[evGW0@r2SCAN] PtZrS4 [P2/m, No. 10], under uniaxial strain of -0.5% in the [001] direction: calculated band-gap energy = 1.69 eV
[DFT (r2SCAN)] GaNi2RhSc4 [R-3m, No. 166]: average volume per atom = 16.8 Å3/atom